Relaxed structures from a DFT study of interstitial Si in Zn2SnO4 (P4122)

They can include metastable forms and reference structures, such as a clean host or a free molecule. Learned potentials proposed many of the starting structures, and made any amorphous part.

A periodic cell (O64SiSn16Zn32, charge +3, net moment 1 μB), relaxed in HSE06 with forces of up to 0.29 eV/Å left:
113
Lattice="6.133 6.133 -8.6148 6.133 -6.133 -8.6148 -6.133 6.133 -8.6148" pbc="T T T"
Zn 4.749 6.08 -23.718
O 4.549 5.917 -21.672
Zn 6.155 4.697 -21.561
O 7.711 3.245 -21.425
Zn 4.25 7.149 -20.335
O 2.944 4.529 -19.493
O 6.228 1.578 -19.352
Sn 7.567 3.124 -19.358
O 6.202 4.622 -19.433
O 2.927 1.565 -19.282
O 9.078 1.648 -19.285
O 2.849 7.665 -19.232
Zn 4.575 4.55 -18.293
O 1.583 0.053 -17.279
O 1.586 2.906 -17.318
O 7.703 2.914 -17.31
O 1.577 6.192 -17.258
O 1.592 9.048 -17.31
O 4.576 0.065 -17.182
Zn 0.013 1.37 -17.237
Sn 3.07 1.426 -17.231
Zn 6.135 1.375 -17.232
Sn 9.196 1.428 -17.236
O 4.591 6.232 -17.216
Zn 0.01 7.481 -17.217
Sn 3.059 7.562 -17.185
O 10.699 0.075 -17.146
O 4.546 2.92 -17.13
Zn 1.567 4.548 -16.208
Zn 7.646 4.543 -16.163
O 3.202 1.574 -15.171
O 9.331 1.579 -15.175
O 3.232 7.72 -15.154
Zn 4.747 0.003 -15.066
O -0.09 1.552 -15.133
O 6.062 1.567 -15.125
Sn -1.439 3.033 -15.138
Sn 4.684 3.046 -15.076
O -0.109 4.562 -15.106
Zn 4.789 6.135 -15.096
O -0.073 7.609 -15.075
Sn -1.421 9.138 -15.07
O 3.206 -1.593 -14.976
O 6.052 -1.554 -14.995
O 3.173 4.535 -14.971
O 6.05 4.542 -15.009
O -0.063 10.635 -15.042
Zn 1.56 1.477 -14.074
Zn 1.608 7.866 -14.059
Zn 7.683 1.527 -13.995
Zn 0.118 5.42 -13.382
O 4.541 -2.914 -13.001
Sn 9.164 -1.553 -12.955
O 4.564 -0.062 -12.97
O -1.52 3.097 -12.976
O 4.454 3.186 -13.005
Sn 3.161 4.777 -12.957
O -1.618 6.07 -12.964
O 4.638 6.102 -13.012
O -1.589 9.273 -13.026
Sn 3.078 -1.423 -12.915
Zn 6.128 -1.374 -12.901
O 1.574 -0.058 -12.863
O 7.743 -0.099 -12.869
O 1.242 3.206 -12.882
Sn -3.084 4.695 -12.893
Zn 6.166 4.753 -12.93
O 7.689 -2.977 -12.819
O 7.757 3.177 -12.819
O 1.724 6.182 -12.845
Si -0.172 3.074 -12.035
Zn 4.609 1.528 -11.843
Zn -1.576 7.706 -11.805
O -0.128 1.726 -11.133
O -0.148 4.379 -11.033
O 2.917 -1.542 -10.856
O -3.196 4.499 -10.861
O 3.14 4.779 -10.887
Sn 7.575 -3.084 -10.757
O 6.211 -1.592 -10.821
Zn 7.484 -0.033 -10.752
Zn 1.403 0.055 -10.817
Sn 7.556 3.048 -10.757
O 6.233 4.555 -10.84
Zn 1.498 6.285 -10.82
O 6.209 -4.573 -10.701
O 6.194 1.561 -10.702
O 2.954 1.587 -10.623
Sn 1.881 3.312 -10.411
Zn 4.578 -1.605 -9.736
Zn -1.648 4.568 -9.616
Zn 4.768 4.598 -9.584
O 1.517 0.078 -8.711
O 1.577 6.148 -8.742
O 4.564 0.011 -8.587
Sn 3.083 1.345 -8.561
O 4.535 -3.218 -8.546
Zn 0.015 1.41 -8.499
O -1.543 2.899 -8.516
O 1.604 2.881 -8.495
O 4.541 2.881 -8.518
Zn -4.563 4.57 -7.537
Zn 1.55 4.641 -7.428
Zn 4.586 -0.056 -6.563
O 3.212 1.502 -6.531
O -0.068 1.578 -6.475
Sn -1.428 3.079 -6.434
O 3.213 4.479 -6.382
O 3.21 -1.646 -6.323
Zn 1.547 1.532 -5.356
O 1.582 -0.083 -4.242
Zn -1.524 1.582 -3.23
Zn 1.393 0.004 -2.145

A periodic cell (O64SiSn16Zn32, charge +4), relaxed in DD-RSH-CAM with forces of up to 0.10 eV/Å left:
113
Lattice="6.133 6.133 -8.6148 6.133 -6.133 -8.6148 -6.133 6.133 -8.6148" pbc="T T T"
Zn 4.719 6.127 -23.668
O 4.464 3.179 -21.621
Zn 6.12 4.751 -21.579
O 4.499 6.05 -21.608
O 7.703 3.158 -21.47
Zn 4.544 7.683 -20.444
O 6.234 4.546 -19.527
O 2.884 4.559 -19.477
Sn 7.543 3.023 -19.424
O 6.166 1.562 -19.324
O 2.879 7.739 -19.251
O 2.898 1.628 -19.229
O 9.046 1.607 -19.246
Zn 4.673 4.578 -18.485
O 7.684 2.943 -17.351
O 7.687 0.081 -17.271
O 1.62 3.109 -17.28
O 1.523 9.047 -17.28
O 4.529 0.136 -17.172
O 1.545 0.153 -17.211
Zn 6.129 1.365 -17.214
Sn 3.049 1.484 -17.18
Sn 9.142 1.456 -17.204
O 4.382 6.104 -17.166
O 1.564 6.191 -17.224
Sn 3.034 7.633 -17.209
O 10.627 0.094 -17.105
O 4.39 3.1 -17.061
Zn 0.294 4.673 -16.923
Zn 2.844 4.672 -16.7
Zn 7.607 4.591 -16.164
O 9.25 1.663 -15.155
O 3.163 7.715 -15.167
Zn 4.688 -0.007 -15.083
O 3.209 1.618 -15.146
O 6.036 1.556 -15.134
O -0.143 1.658 -15.104
O -0.422 4.812 -15.088
Sn 4.735 3.046 -14.974
Sn -1.557 3.07 -15.017
O -0.35 7.445 -15.049
Sn -1.51 9.164 -15.023
O -0.137 10.618 -15.024
O 6.083 4.544 -14.944
O 3.333 4.564 -14.86
Zn 4.773 6.136 -14.94
Zn 7.625 1.55 -13.959
Zn 1.537 1.58 -13.998
Zn 1.539 7.598 -13.965
O -1.635 6.102 -13.221
O 4.538 -2.917 -13.008
Sn 3.027 -1.458 -12.958
Zn 6.106 -1.396 -13.042
O -1.634 3.275 -13.006
Sn 9.151 -1.447 -12.917
O 1.553 -0.089 -12.917
O 4.543 -0.122 -12.945
O 4.54 3.188 -12.941
Zn -0.016 4.726 -12.876
O 4.535 6.045 -12.877
O 7.622 -2.9 -12.775
O 7.645 -0.105 -12.844
O 1.548 3.216 -12.797
O 7.707 3.215 -12.785
Sn 3.056 4.67 -12.847
Zn 6.094 4.742 -12.827
O 1.538 6.004 -12.835
Zn 4.554 1.518 -11.823
Zn -1.591 7.711 -11.824
Zn 4.561 7.695 -11.803
O 2.836 -1.588 -10.913
Zn 1.373 0.014 -10.821
Zn 7.497 0.049 -10.807
O 0.041 4.544 -10.805
O 2.889 4.51 -10.811
O -3.222 4.567 -10.835
Sn 7.545 -3.06 -10.744
O 0.041 1.56 -10.697
Sn 1.406 3.049 -10.741
Sn 7.545 3.084 -10.735
O 6.195 4.563 -10.729
Zn 1.366 6.106 -10.73
O 6.185 -4.519 -10.625
O 2.908 1.549 -10.627
O 6.182 1.577 -10.648
O 6.198 -1.545 -10.399
Zn 4.322 -1.639 -9.757
Zn -1.565 4.6 -9.646
Zn 4.531 4.584 -9.641
O 1.528 0.069 -8.673
O 1.564 2.893 -8.683
Zn 6.066 -4.777 -8.567
Zn -0.052 1.369 -8.607
Sn 2.995 1.419 -8.599
Zn 6.08 1.494 -8.601
O 4.509 -3.143 -8.45
O -1.604 2.897 -8.502
O 4.484 2.857 -8.442
O 4.508 0.009 -8.261
Zn 1.503 4.574 -7.55
Zn -4.608 4.61 -7.511
O 3.266 1.333 -6.498
O -0.114 1.559 -6.506
O -0.137 4.543 -6.451
Si 4.544 0.009 -6.408
Sn -1.483 3.05 -6.449
O -2.948 4.531 -6.375
O 3.236 -1.353 -6.345
O 3.131 4.45 -6.336
Zn 1.454 1.522 -5.306
Sn 2.999 -1.422 -4.252
O 1.543 -0.062 -4.166
Zn 1.357 0.014 -2.072

A periodic cell (O64SiSn16Zn32, charge +3, net moment 1 μB), relaxed in DD-RSH-CAM with forces of up to 0.21 eV/Å left:
113
Lattice="6.133 6.133 -8.6148 6.133 -6.133 -8.6148 -6.133 6.133 -8.6148" pbc="T T T"
Zn 4.737 6.078 -23.714
O 4.536 5.895 -21.665
Zn 6.148 4.674 -21.564
O 7.718 3.243 -21.418
Zn 4.255 7.113 -20.308
O 2.947 4.525 -19.504
O 6.247 1.583 -19.351
Sn 7.578 3.117 -19.36
O 6.214 4.601 -19.432
O 2.927 1.577 -19.266
O 9.084 1.654 -19.27
O 2.845 7.665 -19.225
Zn 4.582 4.547 -18.288
O 1.589 0.07 -17.272
O 1.598 2.911 -17.324
O 7.715 2.923 -17.32
O 1.576 6.207 -17.258
O 1.592 9.047 -17.319
O 4.569 0.081 -17.181
Zn 0.016 1.385 -17.237
Sn 3.071 1.435 -17.226
Zn 6.137 1.389 -17.228
Sn 9.202 1.445 -17.227
O 4.579 6.244 -17.22
Zn 0.002 7.487 -17.225
Sn 3.052 7.568 -17.186
O 10.699 0.093 -17.148
O 4.541 2.918 -17.115
Zn 1.568 4.557 -16.208
Zn 7.638 4.554 -16.166
O 3.202 1.581 -15.176
O 9.344 1.592 -15.175
O 3.232 7.727 -15.166
Zn 4.742 0.003 -15.065
O -0.103 1.561 -15.124
O 6.046 1.577 -15.12
Sn -1.439 3.04 -15.134
Sn 4.676 3.05 -15.072
O -0.117 4.564 -15.105
Zn 4.79 6.142 -15.099
O -0.094 7.607 -15.065
Sn -1.437 9.134 -15.07
O 3.203 -1.6 -14.967
O 6.041 -1.563 -15.004
O 3.178 4.538 -14.956
O 6.036 4.542 -15.012
O -0.083 10.623 -15.043
Zn 1.556 1.44 -14.081
Zn 1.613 7.87 -14.063
Zn 7.681 1.527 -13.997
Zn 0.114 5.466 -13.42
O 4.537 -2.915 -13.012
Sn 9.158 -1.56 -12.959
O 4.56 -0.078 -12.971
O -1.499 3.127 -12.97
O 4.461 3.206 -13.013
Sn 3.18 4.801 -12.96
O -1.618 6.063 -12.953
O 4.651 6.104 -13.01
O -1.604 9.27 -13.036
Sn 3.08 -1.435 -12.918
Zn 6.129 -1.388 -12.906
O 1.576 -0.089 -12.867
O 7.744 -0.112 -12.873
Sn -3.085 4.704 -12.887
Zn 6.172 4.746 -12.926
O 1.723 6.177 -12.851
O 7.694 -2.976 -12.808
O 1.264 3.157 -12.784
O 7.775 3.185 -12.808
Si -0.192 3.044 -12.03
Zn 4.624 1.529 -11.857
Zn -1.573 7.709 -11.797
O -0.137 1.71 -11.124
O -0.063 4.288 -10.969
O 2.922 -1.561 -10.869
O -3.187 4.491 -10.868
O 3.088 4.751 -10.905
Sn 7.586 -3.079 -10.753
O 6.227 -1.598 -10.821
Zn 1.42 0.017 -10.817
Zn 7.489 -0.032 -10.755
Sn 7.566 3.049 -10.755
O 6.25 4.553 -10.83
Zn 1.521 6.298 -10.812
O 6.229 -4.561 -10.698
O 6.211 1.569 -10.709
O 2.945 1.585 -10.634
Sn 1.866 3.272 -10.497
Zn 4.586 -1.593 -9.735
Zn -1.658 4.567 -9.596
Zn 4.752 4.607 -9.594
O 1.522 0.099 -8.717
O 1.588 6.184 -8.729
O 4.542 0.035 -8.593
Sn 3.074 1.373 -8.576
O 1.592 2.893 -8.582
O 4.538 -3.212 -8.531
Zn 0.006 1.421 -8.498
O -1.567 2.901 -8.502
O 4.538 2.88 -8.509
Zn -4.573 4.573 -7.536
Zn 1.544 4.635 -7.454
Zn 4.558 -0.05 -6.582
O 3.2 1.515 -6.555
O -0.081 1.59 -6.483
Sn -1.439 3.081 -6.438
O 3.203 4.467 -6.377
O 3.223 -1.646 -6.304
Zn 1.538 1.533 -5.358
O 1.586 -0.089 -4.238
Zn -1.511 1.588 -3.22
Zn 1.397 0.009 -2.139

A periodic cell (O64SiSn16Zn32, charge +2), relaxed in DD-RSH-CAM with forces of up to 0.13 eV/Å left:
113
Lattice="6.133 6.133 -8.6148 6.133 -6.133 -8.6148 -6.133 6.133 -8.6148" pbc="T T T"
O 4.555 3.221 -21.628
O 4.537 6.089 -21.635
Zn 6.129 4.751 -21.541
O 7.727 3.204 -21.426
Zn 4.58 7.646 -20.334
O 2.931 4.553 -19.492
Sn 7.601 3.085 -19.378
O 6.23 4.561 -19.436
O 6.235 1.601 -19.318
O 2.911 7.789 -19.282
O 9.092 1.602 -19.243
O 2.922 1.668 -19.234
Zn 4.594 4.608 -18.318
O 1.596 6.367 -17.367
O 7.814 2.96 -17.326
O 1.531 3.129 -17.308
Sn 3.092 7.69 -17.252
O 1.582 9.118 -17.333
O 4.545 0.103 -17.181
Sn 3.068 1.449 -17.206
Zn 6.099 1.377 -17.24
Sn 9.103 1.379 -17.224
O 4.514 6.244 -17.177
O 10.55 -0.017 -17.143
O 4.496 2.963 -17.129
Si 0.165 3.069 -16.332
Zn 1.933 5.009 -16.152
Zn 1.562 10.703 -16.124
O 0.434 1.655 -15.593
O 0.189 4.427 -15.466
O 9.01 1.363 -15.199
O 3.238 1.624 -15.192
O 6.002 1.581 -15.155
O 3.186 7.743 -15.189
Zn 10.725 -0.133 -15.106
Zn 4.718 -0.001 -15.077
Sn 4.705 3.088 -15.077
Zn -1.398 6.042 -15.127
O -0.094 7.653 -15.121
Sn -1.45 9.143 -15.05
O 3.199 -1.579 -14.965
O 6.03 -1.567 -15.015
O 6.059 4.568 -15.008
Zn 4.767 6.164 -15.048
O -0.125 10.69 -15.047
O 3.295 4.599 -14.932
Zn 1.654 1.549 -13.98
Zn 1.541 7.687 -13.983
Zn 7.482 1.524 -13.906
O 4.533 -2.92 -13.017
O 4.537 -0.071 -12.974
O 4.52 3.207 -13.023
O -1.532 6.054 -13.007
Sn 3.058 -1.44 -12.923
Zn 6.114 -1.382 -12.934
Sn 9.19 -1.443 -12.92
O 1.568 -0.078 -12.885
Sn 3.055 4.683 -12.895
Sn -3.102 4.792 -12.852
Zn 6.108 4.764 -12.901
O 1.536 6.009 -12.887
O 4.532 6.054 -12.944
O 7.728 -2.923 -12.838
O 7.693 -0.093 -12.839
O 1.545 3.21 -12.814
O 7.693 3.252 -12.802
Zn -0.048 4.699 -12.763
O -1.678 3.303 -12.677
Zn 4.563 1.556 -11.843
Zn -1.513 7.722 -11.849
O 2.935 -1.577 -10.877
O 6.237 -1.549 -10.856
O 2.905 4.521 -10.867
O 6.263 -4.577 -10.763
Sn 7.57 -3.036 -10.818
Zn 1.406 -0.005 -10.756
Zn 7.526 0.054 -10.796
Sn 7.551 3.119 -10.756
O 0.094 4.547 -10.756
O -3.25 4.629 -10.831
O 6.19 4.613 -10.782
Zn 1.368 6.129 -10.776
O 0.097 1.553 -10.675
O 2.925 1.587 -10.651
O 6.199 1.625 -10.729
Sn 1.441 3.047 -10.74
Zn 4.599 -1.487 -9.768
Zn 4.524 4.439 -9.734
Zn -1.565 4.605 -9.676
Zn 6.055 -5.317 -8.927
O 4.967 -3.205 -8.664
O 1.599 2.915 -8.698
O -4.465 6.153 -8.739
O 1.504 6.179 -8.717
O 1.576 0.072 -8.645
O 4.548 0.068 -8.555
Zn 0.006 1.377 -8.588
Sn 3.056 1.428 -8.598
Zn 6.111 1.436 -8.631
O 4.542 2.891 -8.493
O -1.575 2.976 -8.501
Zn 1.552 -1.532 -7.502
Zn 1.515 4.569 -7.537
O 3.207 1.556 -6.555
O -0.099 1.597 -6.51
Sn -1.458 3.08 -6.446
O 3.179 -1.617 -6.262
O 3.181 4.481 -6.346
Sn 4.275 -3.375 -6.008
Zn 1.546 1.589 -5.417
O 1.554 -0.022 -4.26
Zn -1.553 1.564 -3.248
Zn 1.497 0.033 -2.223

A periodic cell (O64SiSn16Zn32, charge +1, net moment 1 μB), relaxed in DD-RSH-CAM with forces of up to 0.11 eV/Å left:
113
Lattice="6.133 6.133 -8.6148 6.133 -6.133 -8.6148 -6.133 6.133 -8.6148" pbc="T T T"
Zn 4.769 6.161 -23.672
O 4.568 3.174 -21.653
O 4.579 6.034 -21.594
Sn 3.077 4.69 -21.53
Zn 6.152 4.721 -21.522
O 7.738 3.173 -21.435
O 2.933 4.54 -19.482
Sn 7.605 3.05 -19.377
O 6.241 4.537 -19.43
O 2.937 1.574 -19.289
O 6.252 1.564 -19.319
O 9.086 1.581 -19.268
O 2.915 7.74 -19.304
Zn 4.596 4.568 -18.314
O 1.641 2.809 -17.37
O 1.299 6.602 -17.403
O 1.602 9.197 -17.39
O 1.582 0.086 -17.28
O 7.742 0.071 -17.28
O 7.734 2.912 -17.332
Sn 3.04 7.658 -17.261
O 4.597 0.058 -17.178
Zn 0.023 1.419 -17.206
Sn 3.112 1.389 -17.246
Zn 6.164 1.376 -17.232
Sn 9.21 1.443 -17.22
O 4.465 6.225 -17.207
O 10.718 0.108 -17.149
O 4.552 2.913 -17.126
Zn 1.853 4.269 -16.154
Zn 7.636 4.545 -16.164
Si 0.238 5.887 -16.159
O 3.218 1.581 -15.188
O 9.334 1.589 -15.167
O 0.023 7.361 -15.242
O 3.185 7.734 -15.217
Zn 4.757 -0.033 -15.079
O 6.073 1.536 -15.133
O -0.095 1.676 -15.104
Sn 4.74 3.02 -15.068
Sn -1.532 3.097 -15.052
Zn 4.714 6.109 -15.106
Sn -1.467 9.234 -15.067
O 9.348 -1.587 -14.966
O 6.046 4.549 -15.034
O -0.058 10.64 -15.026
O 3.32 4.492 -14.945
O -0.476 4.835 -14.91
Zn 1.564 1.533 -13.997
Zn 7.689 1.527 -14.002
Zn 1.639 7.641 -13.949
O 4.55 -2.955 -13.042
O 4.567 -0.119 -12.991
O -1.609 3.219 -13.008
O 4.557 3.195 -13.026
O 4.534 6.05 -12.983
Sn 3.081 -1.472 -12.933
Zn 6.145 -1.426 -12.947
O 1.594 -0.109 -12.879
O 7.718 -0.098 -12.882
Sn 3.079 4.659 -12.916
Zn 6.112 4.762 -12.943
O 1.581 6.011 -12.855
O 7.743 -2.935 -12.826
O 1.593 3.197 -12.828
O 7.716 3.202 -12.85
Zn -0.051 4.793 -12.845
O -1.665 6.068 -12.814
Zn 4.549 1.539 -11.935
Zn -1.539 1.539 -11.848
Zn -1.54 7.72 -11.761
Zn 4.589 7.674 -11.85
O 2.958 -1.608 -10.875
O 6.195 1.668 -10.874
O 2.936 4.521 -10.871
Sn 7.605 -3.08 -10.782
O 6.25 -1.584 -10.841
Zn 1.41 -0.021 -10.788
Zn 7.462 0.05 -10.847
Sn 1.448 3.052 -10.777
Sn 7.606 3.11 -10.836
O -3.201 4.548 -10.847
O 0.101 4.543 -10.81
O 6.215 4.577 -10.838
O 6.213 -4.535 -10.714
O 0.102 1.553 -10.716
O 2.963 1.559 -10.656
Zn 1.424 6.118 -10.75
Zn 4.622 -1.642 -9.749
Zn -1.528 4.573 -9.692
Zn 4.578 4.689 -9.741
Zn 6.048 1.905 -8.919
O 1.634 0.057 -8.669
O 1.594 2.911 -8.729
Zn -0.02 1.367 -8.636
Sn 3.044 1.458 -8.63
O 4.528 -3.184 -8.479
O 4.891 -0.021 -8.46
O -1.586 2.928 -8.529
O 4.495 2.96 -8.503
Zn -4.545 4.632 -7.531
Zn 1.555 4.575 -7.543
O 3.17 1.637 -6.581
O -0.106 1.546 -6.546
Sn -1.444 3.053 -6.476
O -2.911 4.531 -6.364
O -0.071 4.521 -6.417
O 3.068 -1.596 -6.304
Zn 4.24 0.099 -6.145
Zn 1.444 1.556 -5.338
Sn 3.021 -1.472 -4.245
O 1.556 -0.082 -4.245
Zn 1.368 0.02 -2.14

A periodic cell (O64SiSn16Zn32), relaxed in DD-RSH-CAM with forces of up to 0.29 eV/Å left:
113
Lattice="6.133 6.133 -8.6148 6.133 -6.133 -8.6148 -6.133 6.133 -8.6148" pbc="T T T"
Zn 4.727 6.204 -23.646
O 6.131 4.788 -23.543
Sn 3.056 4.718 -21.493
Zn 6.118 4.84 -21.461
O 4.517 6.12 -21.546
O 7.753 3.166 -21.437
O 4.567 3.354 -21.433
Sn 7.602 3.066 -19.389
O 2.882 4.556 -19.437
O 6.263 4.573 -19.391
O 2.946 1.553 -19.312
O 6.253 1.576 -19.319
O 9.079 1.586 -19.276
O 2.914 7.794 -19.293
Zn 4.58 4.574 -18.333
O 1.378 6.51 -17.472
O 1.635 2.71 -17.411
O 1.563 9.178 -17.353
O 7.74 0.079 -17.28
Sn 3.128 1.345 -17.276
O 7.737 2.923 -17.338
Sn 3.016 7.65 -17.256
O 4.618 0.039 -17.185
O 10.701 0.1 -17.179
Zn 0.021 1.368 -17.205
Zn 6.17 1.383 -17.239
Sn 9.213 1.446 -17.231
O 4.464 6.228 -17.218
O 4.538 2.908 -17.131
Zn 1.923 4.117 -16.18
Si 0.354 5.705 -16.215
O 0.33 7.052 -15.279
O 3.215 1.578 -15.208
O 9.322 1.59 -15.173
O 3.218 7.733 -15.22
Zn 4.752 -0.029 -15.065
O 6.078 1.529 -15.135
O -0.098 1.692 -15.116
Sn 4.754 3.011 -15.071
Sn -1.54 3.104 -15.057
Zn 4.72 6.107 -15.113
O 3.227 -1.59 -14.972
O 6.058 4.542 -15.048
Sn -1.29 9.295 -14.955
O 9.361 -1.562 -14.922
O 3.341 4.48 -14.943
O -0.427 4.744 -14.896
Zn 1.544 1.518 -14.009
Zn 7.692 1.549 -13.981
Zn 1.662 7.617 -13.958
O 4.545 -2.959 -13.051
O 4.556 -0.113 -12.974
O -1.64 3.24 -13.006
O 4.559 3.174 -13.023
O 4.534 6.036 -12.987
Sn 3.073 -1.479 -12.926
Zn 6.136 -1.441 -12.941
O 7.686 -0.082 -12.868
Sn 3.08 4.643 -12.914
Zn 6.114 4.745 -12.942
Zn -0.054 4.838 -12.889
O -1.662 6.117 -12.858
O 7.73 -2.942 -12.839
O 1.623 -0.079 -12.837
O 1.6 3.182 -12.847
O 7.705 3.216 -12.838
O 1.608 6.005 -12.828
Zn 4.534 1.541 -11.874
Zn 4.584 7.666 -11.857
Zn -1.578 1.606 -11.833
Zn -1.538 7.778 -11.791
O 2.973 -1.617 -10.871
O 6.226 -1.625 -10.865
O 2.91 4.525 -10.883
O -3.218 4.559 -10.871
O 0.071 4.562 -10.852
Sn 7.601 -3.101 -10.81
Zn 1.44 0.007 -10.767
Zn 7.429 0.03 -10.832
O 6.182 1.656 -10.823
Sn 1.417 3.074 -10.807
Sn 7.575 3.109 -10.808
O 6.199 4.577 -10.843
Zn 1.423 6.123 -10.758
O 6.207 -4.556 -10.734
O 0.074 1.582 -10.726
O 2.898 1.569 -10.648
Zn 4.629 -1.648 -9.733
Zn -1.549 4.563 -9.723
Zn 4.556 4.633 -9.737
Zn 6.017 1.816 -8.79
O 1.609 0.088 -8.714
Zn -0.061 1.371 -8.663
O 4.429 2.933 -8.696
O 1.504 2.985 -8.746
O -4.532 6.178 -8.689
Sn 2.951 1.577 -8.588
O 4.521 -3.206 -8.489
O -1.612 2.938 -8.538
O 5.011 -0.126 -8.445
Zn 1.536 -1.537 -7.558
Zn -4.578 4.639 -7.495
Zn 1.586 4.606 -7.499
O -0.131 1.549 -6.564
O 2.977 1.458 -6.62
Sn -1.446 3.061 -6.487
O -0.075 4.532 -6.41
O 3.09 -1.587 -6.323
Zn 4.414 0.226 -6.213
Zn 1.45 1.531 -5.378
Sn 3.022 -1.43 -4.285
O 1.529 -0.084 -4.239
Zn 1.363 0.004 -2.154

A periodic cell (O64SiSn16Zn32, charge +3, net moment 1 μB), relaxed in DD-RSH-CAM with forces of up to 0.14 eV/Å left:
113
Lattice="6.133 6.133 -8.6148 6.133 -6.133 -8.6148 -6.133 6.133 -8.6148" pbc="T T T"
Zn 4.758 6.13 -23.896
O 6.059 4.622 -23.637
Zn 6.304 4.642 -21.678
O 4.624 3.319 -21.598
Sn 3.062 4.642 -21.488
O 7.739 3.206 -21.41
Zn 3.707 7.916 -20.958
O 4.595 6.162 -20.862
O 2.862 4.487 -19.474
Sn 7.623 3.071 -19.371
O 6.158 4.778 -19.397
Si 5.391 6.232 -19.43
O 2.926 1.605 -19.263
O 9.047 1.603 -19.275
O 6.21 1.664 -19.322
O 2.802 7.792 -19.29
Zn 4.275 4.254 -18.209
O 4.612 6.234 -17.976
O 1.53 0.078 -17.28
O 7.705 0.123 -17.273
O 1.599 2.932 -17.319
O 7.724 2.992 -17.345
O 1.659 6.224 -17.284
Sn 3.072 7.637 -17.289
O 1.602 9.092 -17.317
O 4.532 0.048 -17.178
O 10.666 0.134 -17.244
Sn 3.026 1.39 -17.202
Zn 6.107 1.364 -17.238
Sn 9.18 1.494 -17.226
Zn 0.044 7.547 -17.201
O 4.538 2.827 -17.076
Zn 1.552 4.589 -16.136
O 3.292 7.631 -15.255
O 3.189 1.577 -15.157
Zn 4.739 -0.01 -15.091
O -0.128 1.568 -15.093
O 6.019 1.574 -15.144
O 9.363 1.6 -15.145
Sn -1.433 3.12 -15.111
O 6.006 4.592 -15.059
Zn -1.36 6.166 -15.061
O -0.056 7.759 -15.116
Sn -1.415 9.24 -15.056
Sn 4.671 3.06 -15.046
O -0.069 4.585 -15.02
O 3.229 4.57 -14.981
O 9.424 -1.467 -14.898
Zn 4.745 6.167 -14.873
Zn 7.618 1.558 -14.085
Zn 1.531 1.54 -13.991
Zn 1.578 7.642 -14.014
O 4.554 -2.966 -13.053
O -1.603 3.302 -13.077
Sn 3.136 -1.482 -12.954
O 4.592 -0.096 -12.979
O 4.56 3.226 -13.018
O -1.577 6.098 -12.973
Zn 6.171 -1.381 -12.935
O 7.838 -0.022 -12.855
Sn 3.051 4.681 -12.916
Zn -0.007 4.761 -12.913
Zn 6.114 4.75 -12.915
O 1.573 6.048 -12.865
O 4.532 6.044 -12.907
O 7.724 -2.922 -12.824
O 1.633 -0.121 -12.841
O 7.824 3.149 -12.818
O 1.602 3.183 -12.798
Zn 4.642 1.569 -11.878
Zn -1.557 7.691 -11.825
Zn 4.57 7.686 -11.812
O 2.98 -1.619 -10.876
O -3.224 4.57 -10.888
O 2.92 4.575 -10.869
Sn 7.532 -3.09 -10.757
O 6.216 -1.564 -10.842
Zn 1.916 0.038 -10.761
Sn 1.497 3.103 -10.77
Sn 7.514 3.131 -10.751
O 0.092 4.521 -10.818
O 6.19 4.596 -10.849
Zn 1.399 6.153 -10.769
O 6.201 -4.561 -10.712
Zn 7.465 0.021 -10.748
O 0.217 1.385 -10.741
O 6.197 1.608 -10.686
O 3.014 1.676 -10.641
Zn 4.644 -1.524 -9.651
Zn -1.564 4.58 -9.728
Zn 4.568 4.62 -9.72
O 1.653 0.147 -8.674
O 1.613 2.962 -8.725
Zn 6.126 -4.704 -8.629
Sn 3.147 1.521 -8.569
O 4.546 -3.184 -8.519
O 4.597 0.13 -8.546
Zn 0.178 1.509 -8.471
O -1.508 2.847 -8.549
O 4.563 3.009 -8.477
Zn -4.559 4.595 -7.553
Zn 1.553 -1.5 -7.528
Zn 1.571 4.646 -7.523
O -0.075 1.541 -6.509
O 3.224 1.677 -6.529
Sn -1.417 3.057 -6.481
O 3.207 -1.538 -6.377
O -2.91 4.494 -6.38
O -0.058 4.544 -6.405
Zn 1.569 1.564 -5.365
Sn 3.049 -1.366 -4.331
O 1.535 -0.072 -4.27
Zn 1.389 0.017 -2.157
